DFT results

DFT-r2SCAN run on B3AlNAsP2 (Pm) finished: mean separation ⟨d⟩ between phosphorus and its 3 closest neighbors = 1.990 Å, mean separation ⟨d⟩ between arsenic and its 3 closest neighbors = 2.028 Å
DFT-r2SCAN run on Nb3PS6 (P21/m) finished: mean separation ⟨d⟩ between phosphorus and its 3 closest neighbors = 2.186 Å
DFT-r2SCAN run on Ca4Pd4As3P (Fmm2) finished: mean separation ⟨d⟩ between phosphorus and its 3 closest neighbors = 2.336 Å
r2SCAN+D3(BJ) run on Ag2Au2As3PO8 (Pm) finished: mean separation ⟨d⟩ between phosphorus and its 3 closest neighbors = 1.633 Å, mean separation ⟨d⟩ between arsenic and its 3 closest neighbors = 1.786 Å
HSE06+D3 run on AsPSe3 (C2/m) finished: mean separation ⟨d⟩ between phosphorus and its 3 closest neighbors = 2.419 Å, mean separation ⟨d⟩ between arsenic and its 3 closest neighbors = 2.443 Å
DFT-r2SCAN run on Ba2Sr2Au4As3P (C2) finished: mean separation ⟨d⟩ between phosphorus and its 3 closest neighbors = 2.458 Å, mean separation ⟨d⟩ between arsenic and its 3 closest neighbors = 2.584 Å